Computed values

1. LuY in R-3m, no. 166, (10-10) face, t_film = 4.0 Å: DFT-PBEsol density of states within about 0.2 eV of the Fermi level 2.417 states/eV per atom
2. Cd2PbHg3S3Se3 in P31m, no. 157: DFT-PBEsol (remark: doubtful) hole mass (harmonic mean over directions) 0.199 m_e
3. K4SnTe4 in P-43m, no. 215, arsenic-for-tellurium substitution (AsTe), x_As = 25%: DFT-PBEsol calculated widest gap near the Fermi level 0.487 eV, calculated gap between filled and empty levels 0.000 eV
4. In2PSb in P3m1, no. 156: PET-OMAD-S (machine-learned potential) (remark: without LO-TO splitting) highest zone-center phonon frequency 289 cm-1